Computed values

| compound | case | method | R(N-Al) in the transition-state geometry, new bond [angstrom] | R(H-N) in the transition-state geometry, new bond [angstrom] | transition-state interatomic distance of the N–H bond broken in the reaction [angstrom] | lower bound on ν‡ (imaginary mode, absolute value) [cm-1] |
|---|---|---|---|---|---|---|
| clean (101̄0) surface of AlN | reaction NH3(g) → NH2* + H* (dissociative adsorption; NH2 goes to the Al atom and H to the N atom) at two top atoms that surface each other across a trough (bare Al and bare N), 1.23 nm² surface cell | r2SCAN+rVV10 | 1.92 | 1.33 | 1.31 | 1099 |